Simulation summary

We ran harmonic transition-state theory on rev-vdW-DF2 on the reaction TiCpN* + H* → TiN* + CpH* on N/Ti-terminated TiN(100) (remark: this method missed its lab check on barriers; only an estimate, as no saddle converged) and found that its lg(kf/s⁻¹) at 200 °C, site-normalised, unit coverages is -7.2, its lg(kf/s⁻¹) at 300 °C, site-normalised, unit coverages is -3.6, its lg(kf/s⁻¹) at 400 °C, site-normalised, unit coverages is -1.1 and its log10 of the reverse reaction rate per site in s⁻¹ at unit coverages and 300 °C is 11.8.

When a parallel-stacked ZrSe₂ (top)/GaSe (bottom) bilayer in the AbbA CaB configuration (sites lettered from the bottom, anions in capitals, strained to a common lattice) is calculated with rev-vdW-DF2 with spin-orbit coupling (remark: not checked against measurements), the energy of the valence band top at the Gamma point measured from the vacuum level above is -5.606 eV, the wavefunction weight on layer 1 from the bottom at the valence band edge Ev is 0.00 %, the wavefunction weight on layer 2 from the bottom at the valence band edge Ev is 100 %, the CBM energy at the M point referenced to the top-surface vacuum level is -5.344 eV, the CBM weight on layer 1 from the bottom is 1 % and the CBM weight on layer 2 from the bottom is 99 %.

When an O atom (bonded to 2 In and 1 Ga at 1.85 to 2.25 Å) in amorphous In-Ga mixed oxide with a molar In-to-Ga ratio of 1:1 (defect-free, quenched sample 1) is calculated with HSE06 on r2SCAN geometries (remark: such values missed their lab check; a learned potential made the glass), the ¹⁷O quadrupole coupling C_Q (eQV_zz/h) is -5.39 MHz.

When a free-standing HfO₂ slab (parent phase: tetragonal P42/nmc, orientation: (110), cation layers: 6) (indexed on a 3.6 × 3.6 × 5.2 Å cell, with 2 HF taken up on each face per 26 Å² cell) is calculated with r2SCAN+rVV10 (remark: not checked against measurements; it may have no barrier to the lower form; the bare film was held to its symmetry; sensitive to the arrangement of H; only metastable), the ionisation energy change ΔIE from the bare film (bulk band-edge reference, two-face average) is -0.83 eV.